First-principles data

Crystal  Space group  Method  Optical birefringence from the HSE06 hybrid functional  n (HSE06)  experiment
NaGa₂N₅  Cmc2₁, No. 36  HSE06, on the structure from r²SCAN, of the electrons alone, at long wavelengths  0.141  1.909  -
SiC₃  C2/m, No. 12  HSE06, on the structure from r²SCAN, of the electrons alone, at long wavelengths  0.462  2.059  -
Ti₂La₃Ge₄N₁₁  P4₂bc, No. 106  HSE06, on the structure from r²SCAN, of the electrons alone, at long wavelengths  0.020  2.376  -
GaN  P63mc  HSE06, on the structure from r²SCAN, of the electrons alone, at long wavelengths  0.250  2.025  GaN (hexagonal, P63mc): refractive index 2.4
Gd4Al4O11  Pm  HSE06, on the structure from r²SCAN, of the electrons alone, at long wavelengths  0.160  2.198  -